Simulation summary

TaB2 (tantalum diboride) (P6/mmm, hexagonal), one C atom captured by the B monovacancy by r2SCAN+rVV10 on rescaled r2SCAN geometries (remark: not checked against measurements; the real crystal is probably full of vacancies, unlike this ideal one) -> log10 of the vacancy concentration per host atom required to trap 50% of the C at 100 °C -31.8, log10 of the vacancy concentration per host atom required to trap 50% of the C at 400 °C -17.7, log10 of the vacancy concentration per host atom required to trap 50% of the C at 800 °C -11.2